{"compound": "CdMg2SeTe2", "space_group": "P3m1", "method": "r2SCAN", "C33 [GPa]": 70.49, "C44 [GPa]": 12.94, "VRH Poisson's ratio": 0.340, "polycrystalline P-wave velocity [km s⁻¹]": 3.767, "transverse wave speed c_T in a polycrystalline solid [km s⁻¹]": 1.855, "elastic Debye temperature θ_D [K]": 196.1}
{"compound": "AlGaP2", "space_group": "P3m1", "system": "at the lattice parameters of GaAlAs2", "method": "PBEsol", "C33 [GPa]": 126.2, "C44 [GPa]": 37.72, "VRH Poisson's ratio": 0.156, "polycrystalline P-wave velocity [km s⁻¹]": 6.121, "transverse wave speed c_T in a polycrystalline solid [km s⁻¹]": 3.908, "elastic Debye temperature θ_D [K]": 451.1}
{"compound": "CGa2S", "space_group": "P3m1", "method": "PBEsol", "C33 [GPa]": 167.3, "C44 [GPa]": 34.25, "VRH Poisson's ratio": 0.261, "polycrystalline P-wave velocity [km s⁻¹]": 6.016, "transverse wave speed c_T in a polycrystalline solid [km s⁻¹]": 3.420, "elastic Debye temperature θ_D [K]": 446.8}
{"compound": "CSi11", "space_group": "R3", "method": "LDA", "C33 [GPa]": 249.6, "C44 [GPa]": 54.18}
{"compound": "Al4AsPSb2", "space_group": "P3m1", "method": "PBEsol", "C33 [GPa]": 131.6, "C44 [GPa]": 25.75, "VRH Poisson's ratio": 0.281, "empirical Vickers hardness estimate [GPa]": 4.909, "polycrystalline P-wave velocity [km s⁻¹]": 5.333, "transverse wave speed c_T in a polycrystalline solid [km s⁻¹]": 2.945}
{"compound": "SiSn", "space_group": "R-3m", "method": "PBEsol", "C33 [GPa]": 124.2, "C44 [GPa]": 32.12}
{"compound": "AgCl2Cu", "space_group": "R3m", "method": "GFN1-xTB (tight binding)", "C33 [GPa]": 76.93, "C44 [GPa]": 6.10}
{"compound": "Ga4SSeTe2", "space_group": "P3m1", "method": "PBE+D3(BJ)", "C33 [GPa]": 34.28, "C44 [GPa]": 10.36, "VRH Poisson's ratio": 0.254}
{"compound": "hexagonal gallium(II) sulfide", "method": "PBE+D3(BJ)", "C33 [GPa]": 39.70, "C44 [GPa]": 9.96, "VRH Poisson's ratio": 0.247, "measured": "C33 = 36 GPa, C44 = 13.3 GPa (β, neutron scattering)"}
{"compound": "wurtzite cadmium telluride", "space_group": "P6_3mc", "method": "r2SCAN", "C33 [GPa]": 69.45, "C44 [GPa]": 11.53, "VRH Poisson's ratio": 0.347, "polycrystalline P-wave velocity [km s⁻¹]": 3.214, "transverse wave speed c_T in a polycrystalline solid [km s⁻¹]": 1.556, "elastic Debye temperature θ_D [K]": 158.7, "measured": "CdTe (F-43m): Poisson's ratio = 0.4, longitudinal speed of sound = 3.08 km/s; CdTe (phase not stated): Debye temperature = 158 K (low-temperature limit); CdTe (zincblende, F-43m): transverse speed of sound = 1.7 km/s (300 K)"}
{"compound": "AlInSb2", "space_group": "P-4m2", "system": "at the lattice parameters of GaAlSb2", "method": "PBE", "C33 [GPa]": 84.17, "C44 [GPa]": 31.52, "VRH Poisson's ratio": 0.336, "polycrystalline P-wave velocity [km s⁻¹]": 4.277, "transverse wave speed c_T in a polycrystalline solid [km s⁻¹]": 2.123, "elastic Debye temperature θ_D [K]": 228.4}
{"compound": "Sc2GaAlO6", "space_group": "R3", "method": "r2SCAN", "C33 [GPa]": 267.8, "C44 [GPa]": 90.67, "VRH Poisson's ratio": 0.292, "polycrystalline P-wave velocity [km s⁻¹]": 8.358, "transverse wave speed c_T in a polycrystalline solid [km s⁻¹]": 4.526, "elastic Debye temperature θ_D [K]": 693.5}
{"compound": "CaO6SnTi2", "space_group": "P4/mmm", "method": "PBE", "C33 [GPa]": 302.6, "C44 [GPa]": 88.68}
{"compound": "SnReS4", "space_group": "P-6m2", "method": "vdW-DF-C09", "C33 [GPa]": 67.88, "C44 [GPa]": 14.02}
{"compound": "AlN3ScY", "space_group": "P3m1", "method": "r2SCAN", "C33 [GPa]": 449.0, "C44 [GPa]": 127.0, "VRH Poisson's ratio": 0.252, "polycrystalline P-wave velocity [km s⁻¹]": 8.642, "transverse wave speed c_T in a polycrystalline solid [km s⁻¹]": 4.973, "elastic Debye temperature θ_D [K]": 730.1}
{"compound": "Ag2Al3La", "space_group": "P6/mmm", "method": "r2SCAN", "C33 [GPa]": 179.1, "C44 [GPa]": 58.56, "VRH Poisson's ratio": 0.249, "polycrystalline P-wave velocity [km s⁻¹]": 5.200, "transverse wave speed c_T in a polycrystalline solid [km s⁻¹]": 3.008, "elastic Debye temperature θ_D [K]": 367.2}
{"compound": "wurtzite beryllium telluride", "space_group": "P6_3mc", "method": "r2SCAN", "C33 [GPa]": 140.3, "C44 [GPa]": 35.02}
{"compound": "CdI2 (cadmium iodide)", "space_group": "P4_2/nmc", "method": "r2SCAN+D3(BJ)", "C33 [GPa]": 14.34, "C44 [GPa]": 6.89, "VRH Poisson's ratio": 0.310, "measured": "CdI2 (CdI2 type, P-3m1): Poisson's ratio = 0.305 (298 K, Hill average from single-crystal constants, Brillouin scattering)"}
{"compound": "BaOSrTe", "space_group": "P4/mmm", "method": "PBE", "C33 [GPa]": 71.42, "C44 [GPa]": 16.96, "VRH Poisson's ratio": 0.235, "polycrystalline P-wave velocity [km s⁻¹]": 3.867, "transverse wave speed c_T in a polycrystalline solid [km s⁻¹]": 2.274, "elastic Debye temperature θ_D [K]": 236.3}
{"compound": "Bi3S6Sb", "space_group": "R3m", "method": "LDA", "C33 [GPa]": 54.60, "C44 [GPa]": 34.35, "VRH Poisson's ratio": 0.238}
{"compound": "NaNbSe2", "space_group": "P63/mmc", "method": "PBEsol", "C33 [GPa]": 114.4, "C44 [GPa]": 36.69}
{"compound": "BiSbSe2Te", "space_group": "R3m", "method": "r2SCAN+D3(BJ)", "C33 [GPa]": 36.54, "C44 [GPa]": 19.15, "VRH Poisson's ratio": 0.242}
{"compound": "Ge3S2Te", "space_group": "P-3m1", "method": "PBE", "C33 [GPa]": 96.38, "C44 [GPa]": 59.31, "VRH Poisson's ratio": 0.196, "polycrystalline P-wave velocity [km s⁻¹]": 4.777, "transverse wave speed c_T in a polycrystalline solid [km s⁻¹]": 2.936, "elastic Debye temperature θ_D [K]": 342.7}
{"compound": "Ba2O6PbZr", "space_group": "P4/mmm", "method": "PBEsol", "C33 [GPa]": 271.5, "C44 [GPa]": 71.13, "VRH Poisson's ratio": 0.257, "polycrystalline P-wave velocity [km s⁻¹]": 5.831, "transverse wave speed c_T in a polycrystalline solid [km s⁻¹]": 3.333, "elastic Debye temperature θ_D [K]": 446.3}
{"compound": "S4SnZr", "space_group": "P-3m1", "system": "at the lattice parameters of ZrSnSe4", "method": "PBE+D3(BJ)", "C33 [GPa]": 8.62, "C44 [GPa]": 5.84}
{"compound": "AsGaIn2P2", "space_group": "P3m1", "method": "LDA", "C33 [GPa]": 138.4, "C44 [GPa]": 32.38, "VRH Poisson's ratio": 0.279, "empirical Vickers hardness estimate [GPa]": 5.551, "polycrystalline P-wave velocity [km s⁻¹]": 4.885, "transverse wave speed c_T in a polycrystalline solid [km s⁻¹]": 2.704}
{"compound": "BN (boron nitride)", "space_group": "P-6m2", "method": "rev-vdW-DF2", "C33 [GPa]": 35.23, "C44 [GPa]": 6.05}
{"compound": "SrBa2F6", "space_group": "P-3m1", "method": "PBE", "C33 [GPa]": 91.29, "C44 [GPa]": 27.91, "VRH Poisson's ratio": 0.295, "polycrystalline P-wave velocity [km s⁻¹]": 4.487, "transverse wave speed c_T in a polycrystalline solid [km s⁻¹]": 2.421, "elastic Debye temperature θ_D [K]": 298.1}
{"compound": "Pb3SSeTe", "space_group": "P3m1", "method": "PBEsol", "C33 [GPa]": 73.43, "C44 [GPa]": 47.37, "VRH Poisson's ratio": 0.262, "polycrystalline P-wave velocity [km s⁻¹]": 3.337, "transverse wave speed c_T in a polycrystalline solid [km s⁻¹]": 1.894, "elastic Debye temperature θ_D [K]": 204.0}
{"compound": "CsKMgSe2", "space_group": "P-4m2", "method": "PBEsol", "C33 [GPa]": 45.34, "C44 [GPa]": 6.99, "VRH Poisson's ratio": 0.345, "polycrystalline P-wave velocity [km s⁻¹]": 3.247, "transverse wave speed c_T in a polycrystalline solid [km s⁻¹]": 1.580, "elastic Debye temperature θ_D [K]": 163.9}
{"compound": "hcp Cd", "space_group": "P63/mmc", "method": "revPBE+D3(BJ)", "C33 [GPa]": 58.44, "C44 [GPa]": 13.80, "VRH Poisson's ratio": 0.314, "polycrystalline P-wave velocity [km s⁻¹]": 3.148, "transverse wave speed c_T in a polycrystalline solid [km s⁻¹]": 1.638, "elastic Debye temperature θ_D [K]": 197.7, "measured": "C33 = 51.3 GPa (hexagonal, single crystal, 293 K, isothermal), C44 = 20.25 GPa (single crystal, 300 K), Poisson's ratio = 0.3 (293 K, isotropic solid), longitudinal speed of sound = 2.78 km/s (plate (bulk) velocity), transverse speed of sound = 1.5 km/s (polycrystal, 293 K), Debye temperature = 209 K (A3)"}
{"compound": "InN3Sc2", "space_group": "P-3m1", "method": "PBE", "C33 [GPa]": 364.6, "C44 [GPa]": 92.04, "VRH Poisson's ratio": 0.244, "polycrystalline P-wave velocity [km s⁻¹]": 7.727, "transverse wave speed c_T in a polycrystalline solid [km s⁻¹]": 4.494, "elastic Debye temperature θ_D [K]": 647.8}